AgI₃ [P6̄m2], gap: HSE06, wavelength: 589, thickness: 500 | an independent-particle absorption spectrum (r2SCAN, shifted to HSE06's gap) | calculated blueshift of the optical absorption onset from the electronic band gap 0.97 eV | difference in optical absorption threshold between polarizations 0.67 eV | optical absorption coefficient α at 589 nm 0.02 per μm | theoretical maximum solar cell efficiency for a film 500 nm thick 5.5 % | n at 589 nm 2.24 | birefringence at a wavelength of 589 nm 0.864
SbSI [C2/m], gap: own, wavelength: 589, thickness: 500 | r2SCAN+D4 | calculated blueshift of the optical absorption onset from the electronic band gap 0.22 eV | calculated Kane energy parameter of the lowest vertical band-to-band transition 2.35 eV | difference in optical absorption threshold between polarizations 0.20 eV | optical absorption coefficient α at 589 nm 5.60 per μm | theoretical maximum solar cell efficiency for a film 500 nm thick 21.5 % | n at 589 nm 4.11; vs expt.: SbSI (phase not stated): refractive index 2.7 (least principal value)
RbSnAs [P6₃mc], gap: own, wavelength: 589, thickness: 500 | r²SCAN | calculated blueshift of the optical absorption onset from the electronic band gap 0.27 eV | calculated Kane energy parameter of the lowest vertical band-to-band transition 1.59 eV | difference in optical absorption threshold between polarizations 0.80 eV | optical absorption coefficient α at 589 nm 16.81 per μm | theoretical maximum solar cell efficiency for a film 500 nm thick 13.8 % | n at 589 nm 3.88
TiSnO₄ [Cmmm] | an independent-particle absorption spectrum (r2SCAN, shifted to G0W0's gap) | calculated blueshift of the optical absorption onset from the electronic band gap 0.70 eV
Cs₂S₂O₇ [P1], gap: HSE06, wavelength: 589, thickness: 500 | an independent-particle absorption spectrum (PBEsol, shifted to HSE06's gap) | calculated blueshift of the optical absorption onset from the electronic band gap 1.15 eV | difference in optical absorption threshold between polarizations 0.25 eV | optical absorption coefficient α at 589 nm 0.00 per μm | theoretical maximum solar cell efficiency for a film 500 nm thick 0.0 % | n at 589 nm 1.56 | birefringence at a wavelength of 589 nm 0.011
K₄HfTe₃Cl₂ [Cmcm], gap: own, wavelength: 589, thickness: 500 | r2SCAN+rVV10 | calculated blueshift of the optical absorption onset from the electronic band gap 0.08 eV | calculated Kane energy parameter of the lowest vertical band-to-band transition 0.00 eV | n at 589 nm 2.62 | birefringence at a wavelength of 589 nm 0.206
K₃Si₃B₂O₁₀Cl [P1], gap: HSE06, wavelength: 589, thickness: 500 | an independent-particle absorption spectrum (r2SCAN, shifted to HSE06's gap) | calculated blueshift of the optical absorption onset from the electronic band gap 0.10 eV | n at 589 nm 1.59 | birefringence at a wavelength of 589 nm 0.014
K2Na2BeP2 [R-3m], gap: HSE06, wavelength: 589, thickness: 500 | an independent-particle absorption spectrum (r2SCAN, shifted to HSE06's gap) | calculated blueshift of the optical absorption onset from the electronic band gap 0.68 eV | difference in optical absorption threshold between polarizations 0.62 eV | optical absorption coefficient α at 589 nm 0.14 per μm | theoretical maximum solar cell efficiency for a film 500 nm thick 12.0 %
Na₂GeS₃ [Pnma], gap: HSE06, wavelength: 589, thickness: 500 | an independent-particle absorption spectrum (r2SCAN, shifted to HSE06's gap) | calculated blueshift of the optical absorption onset from the electronic band gap 0.43 eV | n at 589 nm 2.18 | birefringence at a wavelength of 589 nm 0.140
LiSrSb [Pnma], gap: HSE06, wavelength: 589, thickness: 500 | an independent-particle absorption spectrum (r2SCAN+rVV10, shifted to HSE06's gap) | calculated blueshift of the optical absorption onset from the electronic band gap 0.58 eV | difference in optical absorption threshold between polarizations 0.43 eV | optical absorption coefficient α at 589 nm 4.59 per μm | theoretical maximum solar cell efficiency for a film 500 nm thick 19.0 % | n at 589 nm 3.62 | birefringence at a wavelength of 589 nm 0.051